a free-standing (011) film of 8 cation layers cut from polar orthorhombic (Pca21) ZrO2, polar axis c, with 3 HCl taken up on each face per 38 Å² cell by r²SCAN+rVV10 (remark: not checked against measurements; includes the effect of the field from its faces' net charge; it may have no barrier to the lower form; only metastable) -> excess energy per surface area (mean of both faces, relative to the crystal and free HCl at 0 K) 0.001 J/m², energy relative to the bulk monoclinic (P21/c) phase and free HCl at 0 K 35.2 meV per cation, energy above the lowest structure found for this film 64 meV per cation
free-standing Hf0.5Zr0.5O2 slab (parent phase: polar orthorhombic Pca21, orientation: (011), cation layers: 5), adsorbate-free, polar along c, Hf and Zr ordered in alternate layers by r²SCAN on r²SCAN+rVV10 geometries (remark: not checked against measurements; includes the effect of the field from its faces' net charge; it may have no barrier to the lower form; only metastable) -> excess energy per surface area (mean of both faces, relative to the crystal) 1.775 J/m², energy relative to the bulk monoclinic (P21/c) phase 885.2 meV per cation
free-standing HfO2 slab (parent phase: polar orthorhombic Pca21, orientation: (001), cation layers: 6), c as the polar axis, each termination takes up 2 H2O per cell of area 26 Å², terminations named for their as-cleaved polarity by r²SCAN on r²SCAN+rVV10 geometries (remark: not checked against measurements; the film left that phase as it relaxed, and what it became depends on the search) -> excess energy per surface area (mean of both faces, relative to the crystal and free H2O at 0 K) -0.153 J/m², energy relative to the bulk monoclinic (P21/c) phase and free H2O at 0 K 20.1 meV per cation